{"formula": "bare InP(110)", "case": "Cl atom (bonded to In of the surface) of the adsorbed product of the step TiCl4 → TiCl3* + Cl*, coverage 0.68 per nm²", "xc": "r2SCAN+rVV10", "remark": "the product may have lower forms", "r(Cl_ads–In_surf) [Å]": 2.38, "height along the surface normal, measured from the adsorbate-free slab's topmost heavy atom [Å]": 1.6}